First-principles data

compound & space group & theory & remark & mixing enthalpy with respect to F-43m CdS and F-43m MgS [meV per atom] \\
\hline
MgCd5S6 & Cm & rVV10 & doubtful: it includes the strain energy of another functional's geometry & 1.214 \\